Computed values

SmSnO (P4/nmm), on the lattice of LuSnO by DFT-PBEsol → density of states within about 0.2 eV of the Fermi level 2.506 states/eV per atom, spin polarisation near the Fermi level 86.44 %, shear modulus (Hill average) 37.04 GPa, Young's modulus (Hill average) 98.55 GPa, elastic constant C11 131.6 GPa, elastic constant C12 85.64 GPa
ordered In0.625Ga0.375Te (P3m1, #156) by DFT (LDA) (remark: doubtful: it includes the strain energy of another functional's geometry) → energy of formation -0.27 eV/atom
NaCl-type NaH by PBEsol+D3(BJ) → shear modulus (Hill average) 23.83 GPa, Young's modulus (Hill average) 55.58 GPa, elastic constant C11 59.86 GPa, elastic constant C12 11.70 GPa, elastic constant C44 23.66 GPa
C5H13Cl3N2Cd (P21) by HSE06+D3 → volume 11.5 Å³/atom